Simulation summary

Crystal; System; Method; Remark; Result
OH-terminated amorphous InGaZnO4 (6.9 OH nm⁻²); "band of the bend of OH bonded to Al and In (mixed with the bend of OH bonded to two Zn; the lower in wavenumber of 2 such; one mode per cell) at the reacting site before the step O-AlCl2* + H2O → O-AlCl(OH)* + HCl (earlier: AlCl3 monomer binds at O-H and loses Cl as HCl), 1.2 nm² cell"; DFT-PBEsol; "not checked against measurements; one small patch, and a learned potential made the glass; rough, from few k-points"; infrared intensity (per cell, summed over both in-plane directions) 42 km/mol
α-quartz SiO2(10-10) with a vicinal silanol density of 7.6 nm⁻²; band of the antisymmetric C-H stretch of CH3 bonded to Si (6 modes per cell) at the reacting site after the step O-H* + SiMe3(NMe2) → O-SiMe3* + HNMe2, 1.3 nm² cell; DFT-PBEsol; "not checked against measurements; the product may have lower forms; rough, from few k-points"; infrared intensity (per cell, summed over both in-plane directions) 10 km/mol
Si(100)-(2×1), with one OH and one H on each dimer, and every OH on the same side of the row; band of the Hf-N stretch of N bonded to two C and Hf (3 modes per cell) at the reacting site after the step O-H* + Hf(NEtMe)4 → O-Hf(NEtMe)3* + HNEtMe, 1.2 nm² cell; DFT-PBEsol; "not checked against measurements; the product may have lower forms"; infrared intensity (per cell, field normal to the surface) 3.0 km/mol
β-Si3N4(0001) with NH2 and NH coverages of 6.0 and 6.0 nm⁻²; "band of the scissor of NH2 bonded to Hf (mixed with the scissor of NH2 bonded to Hf and Si; 3 modes per cell) at the reacting site before the step N-H* + N-Hf(NH2)3* → (N)2Hf(NH2)2* + NH3 (earlier: HfCl4 binds at N-H and loses Cl as HCl, then NH3 replaces the grafted group's Cl with NH2, releasing HCl (three times)), 1.5 nm² cell"; DFT-PBEsol; not checked against measurements; infrared intensity (per cell, field normal to the surface) 12 km/mol